First-principles data

Rb3BAs2 [C2/c] was studied in an optimally tuned hybrid (PBE-based), where its tuned percentage of short-range HF exchange equals 33.1 % and its spread of the Wannier function used for tuning equals 6.88 Å².
AsCd2Ge2P3 [C2] was studied in an optimally tuned hybrid (PBE-based), where its tuned percentage of short-range HF exchange equals 20.0 % and its spread of the Wannier function used for tuning equals 3.15 Å².